First-principles data

SnSiO4 (space group Ima2) was studied in DFT (PBE), where its electron band mass equals 0.73 mₑ. BaSrTiPbO6 (space group Pmm2) (+2.4% biaxial strain in (001), no Poisson relaxation) was studied in TPSS, where its electron band mass equals 0.51 mₑ. YScIn2N4 (space group Cm) ([001], [010] shear strain component = +1.5%) was studied in DFT (PBEsol), where its electron band mass equals 0.16 mₑ. wurtzite AlSb (under biaxial strain of +0.75% in the (0001) plane) was studied in optB88-vdW, where its electron band mass equals 0.15 mₑ. Experimentally, unstrained AlSb (zincblende, F-43m) has an electron mass of 0.39 m_e. YAl5N6 (space group P-3m1) (with the lattice vectors of YGa5N6) was studied in DFT (PBEsol), where its electron band mass equals 0.57 mₑ. Na3LiBr4 (space group P-43m) was studied in DFT (PBE), where its electron band mass equals 0.41 mₑ. RbLiTa2O6 (space group Pmm2) (+2% uniaxial strain along [100]) was studied in DFT (PBEsol), where its electron band mass equals 0.48 mₑ. BaSrTi2O6 (space group Fm-3m) (at a pressure of 20 GPa) was studied in r2SCAN meta-GGA, where its electron band mass equals 0.57 mₑ. Within rev-vdW-DF2, In4Se3S (space group P3m1) (remark: doubtful: the gap is so narrow that the bands may be inverted) is found to have an electron band mass of 0.06 mₑ. Ag2O3 (space group Fdd2) was studied in DFT (PBE) (remark: doubtful: the result may have an error that comes from the set-up or the analysis), where its electron band mass equals 0.95 mₑ. Within LDA (VWN), SnSSe (space group P3m1) (under biaxial strain of +1.6% in the (0001) plane) is found to have an electron band mass of 0.29 mₑ. RbScO2 (space group P63/mmc) (under biaxial strain of -1.5% in the (0001) plane) was studied in DFT (PBE), where its electron band mass equals 0.65 mₑ. MgZnZr2O6 (space group R3) was studied in mBJ, where its electron band mass equals 1.64 mₑ. T2-MgAl2C2 (under biaxial strain of +2.4% in the (0001) plane) was studied in DFT (PBE), where its electron band mass equals 0.37 mₑ. Within DFT (PBE), Lu2ScAlO6 (space group I4/m) is found to have an electron band mass of 0.92 mₑ. Within r2SCAN meta-GGA, ZnS (space group P63mc) (under biaxial strain of +1.6% in the (0001) plane) is found to have an electron band mass of 0.19 mₑ. Experiment gives unstrained ZnS (phase not stated) an electron mass of 0.28 m_e (300 K). elpasolite Cs2KInF6 (space group Fm-3m) (+4.5% shear strain between [110] and [001]) was studied in DFT (PBEsol), where its electron band mass equals 0.53 mₑ. Within DFT (PBEsol), ZrPtGe (space group F-43m) is found to have an electron band mass of 1.11 mₑ. Within WC, MgGeN2 (space group R-3m) is found to have an electron band mass of 0.38 mₑ. Within LAK, In5Cl9 (space group R-3c) is found to have an electron band mass of 0.59 mₑ. AlGaB2N4 (space group Amm2) (uniaxially strained by +2% along [001]) was studied in DFT (PBEsol), where its electron band mass equals 0.48 mₑ. Within DFT (PBE), ScInN2 (space group C2/m) is found to have an electron band mass of 0.45 mₑ. CdSnO3 (space group R32) (under biaxial strain of -1.5% in the (0001) plane) was studied in PBE+D3(BJ) (remark: doubtful: the gap is so narrow that the bands may be inverted), where its electron band mass equals 0.13 mₑ. Within GFN1-xTB (tight binding), TiO2 (space group P3221) (uniaxially strained by -1.6% along [1-100]) is found to have an electron band mass of 2.07 mₑ. As measured, unstrained TiO2 (anatase, I41/amd) has an electron mass of 1 m_e (smallest effective mass, slightly oxygen-deficient).